Formula & System & Theory & Remark & Result \\
\hline
freestanding (010)-oriented HfO2 thin film 6 cation layers thick, cut from the ferroelectric orthorhombic Pca2_1 phase & bulk P along [001], 1 surface oxygen per face per 26 Å² cell replaced, each by 2 chlorine atoms & r2SCAN+rVV10 & not checked against measurements & polar displacement ratio u_mid/u_bulk (mid-film component along u_bulk) 105 %; in-plane polar displacement of cations relative to anions at the film centre (magnitude) 0.302 Å; absolute value of the out-of-plane polar displacement u_OOP (cations relative to anions, slab centre) 0.000 Å \\
a free-standing (101) film of 8 cation layers cut from polar orthorhombic (Pca21) Hf0.5Zr0.5O2 & polar axis c, Hf and Zr in alternate planes, with 1 × (F⁻ added on the positive face and H⁺ added on the negative face) per 37 Å² cell & r2SCAN+rVV10 & not checked against measurements & polar displacement ratio u_mid/u_bulk (mid-film component along u_bulk) 114 %; in-plane polar displacement of cations relative to anions at the film centre (magnitude) 0.235 Å; u_cation − u_anion at the slab center, projected on the normal pointing to the positive face 0.229 Å \\
a free-standing (001) film of 12 cation layers cut from polar orthorhombic (Pca21) ZrO2 & polar axis c, with 2 H2O taken up on each face and 1 × (H⁺ taken off on the positive face and H⁺ added on the negative face) per 27 Å² cell & r2SCAN+rVV10 & not checked against measurements & polar displacement ratio u_mid/u_bulk (mid-film component along u_bulk) 108 %; in-plane polar displacement of cations relative to anions at the film centre (magnitude) 0.002 Å; u_cation − u_anion at the slab center, projected on the normal pointing to the positive face 0.313 Å \\